HfGa₂O₃ (P2₁/c) was studied in r²SCAN, where its net spin moment equals 0.00 μB per atom.

BaPd3Si5 (Amm2) was studied in r²SCAN, where its net spin moment equals 0.00 μB per atom.

Within r²SCAN, CuCa₂O₃ (Immm) is found to have a net spin moment of 0.00 μB per atom.

W2NiCu (P-3) was studied in r²SCAN (remark: the magnetic order is undecided), where its net spin moment equals 0.00 μB per atom.

Within r²SCAN+U, FeAgRbF₆ (I4̄m2) (remark: the magnetic order is undecided) is found to have a net spin moment of 0.00 μB per atom.

Ga₃P₄ (C2) was studied in r²SCAN+rVV10, where its net spin moment equals 0.00 μB per atom.

Within r²SCAN, TaTiCuO₅ (P2₁) is found to have a net spin moment of 0.00 μB per atom.

Within r²SCAN+U, V₂MnMg₇O₁₀ (C2/m) is found to have a net spin moment of 0.00 μB per atom.

Within r²SCAN+rVV10, AlF3 (Pm-3m) is found to have a net spin moment of 0.00 μB per atom.

Within r²SCAN+rVV10, TaVSbTe6 (P-3) (remark: the magnetic order is undecided) is found to have a net spin moment of 0.00 μB per atom.

Within r²SCAN, FeCo (P63/mmc) is found to have a net spin moment of 2.32 μB per atom. Experiment gives FeCo (ordered CsCl type, Pm-3m) a saturation moment per atom of 2.5 μB (298 K, atomically ordered, approximate value).

Within r²SCAN+U, V₃Si₂O₇ (C2/m) is found to have a net spin moment of 0.00 μB per atom.